Computed values

We ran PBEsol+DMFT on a Ge-on-Tl substitution in F₆MoNaTl₂ (Fm-3m) (1/8 substitution) and found that its largest lasting magnetic moment of any d shell in the paramagnetic regime is 2.858 μB and its largest instantaneous d-electron local moment is 2.951 μB.

When the (110) surface of MnNi₂Sc₃ (P4/mmm) (thickness t = 6.6 Å) is calculated with PBEsol+DMFT, the largest lasting magnetic moment of any d shell in the paramagnetic regime is 3.412 μB and the largest instantaneous d-electron local moment is 3.550 μB.